{"formula": "magnesium-doped ZrO2, antipolar orthorhombic phase (Pbca), 3.12% of cation sites doped, 1.56% of oxygen sites vacant as compensation", "case": "clamped to the polar phase's (001) plane at -2% biaxial strain, in its own lowest orientation, one quasi-random Zr31MgO63 cell", "xc": "HSE06 on r2SCAN+rVV10 geometries", "remark": "not checked against measurements", "shift of the highest occupied level from its position in the polar Pca2_1 film, using anion alignment [eV]": -0.14, "conduction-band-minimum shift from the polar Pca21 film's value, anion-aligned [eV]": -0.06}
{"formula": "Gd-doped m-ZrO2 (P21/c), 6.25 cat% Gd, with 1.56% compensating O vacancies", "case": "clamped to the polar phase's (111) plane at +1% biaxial strain, in its own lowest orientation, one quasi-random Zr30Gd2O63 cell", "xc": "HSE06 on r2SCAN+rVV10 geometries", "remark": "not checked against measurements; 4f levels left out", "shift of the highest occupied level from its position in the polar Pca2_1 film, using anion alignment [eV]": -0.16, "conduction-band-minimum shift from the polar Pca21 film's value, anion-aligned [eV]": -0.15}